Y4IrTe2S [P2/m] was studied in r²SCAN+rVV10, where its mean Bader basin volume V_Bader of Y equals 16.0 Å³, its mean Bader basin volume V_Bader of Ir equals 35.5 Å³, its mean Bader basin volume V_Bader of Te equals 39.8 Å³ and its mean Bader basin volume V_Bader of S equals 28.9 Å³.

tetragonal Cs₂HgAlBr₅ [I4mm] was studied in r²SCAN+rVV10, where its mean Bader basin volume V_Bader of Cs equals 36.7 Å³, its mean Bader basin volume V_Bader of Hg equals 38.7 Å³, its mean Bader basin volume V_Bader of Al equals 5.3 Å³ and its mean Bader basin volume V_Bader of Br equals 37.1 Å³.

Within r2SCAN, tetragonal HfZr₂Fe₃ [P4/mmm] is found to have a mean Bader basin volume V_Bader of Hf of 14.2 Å³, a mean Bader basin volume V_Bader of Zr of 14.2 Å³ and a mean Bader basin volume V_Bader of Fe of 17.6 Å³.

orthorhombic V₆Mo₅Sb [Immm] was studied in r2SCAN, where its mean Bader basin volume V_Bader of V equals 10.9 Å³, its mean Bader basin volume V_Bader of Mo equals 17.9 Å³ and its mean Bader basin volume V_Bader of Sb equals 21.5 Å³.